Calculated properties

Formula	System	Method	Remark	r(Ti–C) within the adsorbate [Å]	r(C–H) within the adsorbate [Å]	Maximum Ti-Cl bond length within the adsorbate [Å]
Ti(CH3)Cl3 adsorbed on Si-terminated C54-TiSi2(111) precovered with 8.8 CH3 per nm²	1.36 nm² cell	rev-vdW-DF2	the surface itself rearranges; an adsorbed state may be short-lived; it may split as it lands; may include a further rebuilding of the surface	2.05	1.10	2.22